Computed values

## amorphous SiO2 film surface with an areal OH density of 4.1/nm², reaction O-H* + CoCp2 → O-Co(C5H5)* + CpH (CoCp2 = bis(cyclopentadienyl)cobalt) at a full inhibitor layer of bis(dimethylamino)dimethylsilane (bound by SiMe2(NMe2)2 + H* → SiC4H12N* + C2H7N; 2.1 per nm²), less one molecule per cell,, cell footprint 1.45 nm², gas pressure set to 10 Pa
transition-state theory on r²SCAN+rVV10 results
remark: not checked against measurements; from a constrained structure, not a true saddle; one patch of a glass that a learned potential made; the reference layer relaxed to a lower form; the slab has a lower form; with estimated vibrations
Arrhenius activation energy of the reaction from the adsorbed state (250 °C): 1.34 eV
log10 of the prefactor of the reaction from the adsorbed state in s⁻¹ (250 °C): 11.2
log10 of the rate constant of the reaction from the adsorbed state in s⁻¹ (250 °C): -1.7
log10 of the reverse rate constant in s⁻¹ (250 °C): 3.3
log10 of the reaction probability per collision (250 °C): -12.5

## amorphous Si3N4 with 4.3 NH2 and 4.3 NH per 100 Å² of surface, reaction N-H* + SiMe3(NMe2) → N-SiMe3* + HNMe2 (SiMe3(NMe2) = (dimethylamino)trimethylsilane), cell footprint 1.16 nm², gas pressure set to 10 Pa
transition-state theory on r²SCAN+rVV10 results
remark: this method missed its lab check on sticking probabilities; its edge-sharing tetrahedra may be unusually reactive; one patch of a glass that a learned potential made; the slab has a lower form
Arrhenius activation energy of the reaction from the adsorbed state (250 °C): 1.34 eV
log10 of the prefactor of the reaction from the adsorbed state in s⁻¹ (250 °C): 11.4
log10 of the rate constant of the reaction from the adsorbed state in s⁻¹ (250 °C): -1.5
log10 of the reverse rate constant in s⁻¹ (250 °C): -3.6
log10 of the reaction probability per collision (250 °C): -13.5